Calculated properties

hydroxylated α-cristobalite SiO$_2$(101) (single silanols, 4.9 OH/nm²), band of the antisymmetric deformation of CH3 bonded to Si (6 modes per cell) at the reacting site before the step O-SiMe3* + Si2Cl6 → O-Si(SiCl3)Cl2* + SiMe3Cl (earlier: SiMe3(NMe2) binds at O-H and loses NMe2 as HNMe2; SiCl3 = trichlorosilyl), simulation cell of 1.6 nm²
functional: PBEsol
remark: not checked against measurements
infrared intensity per cell for polarization perpendicular to the surface: 11 km/mol